Calculated properties

H interstitial defect near the SiO2–GaN(1-100) interface, 3.5 Å inside a-SiO2 from interface 2, coordinated by 1 O (q = +1) or 1 Si (q = -1); TASK (remark: one site in one model; its depth differs with its charge; the same calculation in HSE06 missed its lab check); (+1/-1) charge transition level above the VBM of GaN: 2.26 eV
H interstitial near Si3N4 on both polar faces of GaN, Si3N4 on N-face GaN(000-1), interface 2, 4.9 Å deep in the GaN, 1 N neighbours for q = +1, 3 Ga for q = -1; HSE06 (remark: one site in one model; one charge is only metastable; this method missed its lab check); (+1/0) charge transition level above the VBM of GaN: 4.46 eV; EC − Et (+1/0, GaN): -1.25 eV; thermodynamic charge-state transition energy (+1/0) measured from the valence band top of amorphous Si3N4: 4.21 eV; CTL (+1/0) depth below the a-Si3N4 CBM: 0.24 eV; (+1/-1) charge transition level above the VBM of GaN: 3.23 eV; EC − Et (+1/-1, GaN): -0.02 eV